Simulation summary

crystal, symmetry, case, functional, result
intermetallic MgAgCuIn, #216, -, TM, DOS near EF (about ±0.4 eV) 0.234 states/eV per atom
FeCd4OSe4, #82, "neutral H at an interstitial site, 30-atom cell", r2SCAN+rVV10, DOS near EF (about ±0.4 eV) 0.194 states/eV per atom; spin polarization P close to the Fermi level -84.22 %; total spin moment per cell 11.33 Bohr magnetons; maximum site-projected spin moment 3.344 Bohr magnetons
La4GaSb (lanthanum gallium antimonide), #15, "neutral Ga vacancy, 24-atom cell", HSE06, DOS near EF (about ±0.4 eV) 0.898 states/eV per atom
ZrTe2, C2/m, -, r2SCAN, DOS near EF (about ±0.4 eV) 0.317 states/eV per atom; Voigt–Reuss–Hill shear modulus 29.91 GPa; aggregate Young's modulus Y (VRH) 75.90 GPa; Hill-averaged Poisson ratio 0.269; longitudinal wave speed cL in a polycrystal 3.666 km s⁻¹; aggregate shear-wave velocity VS 2.062 km s⁻¹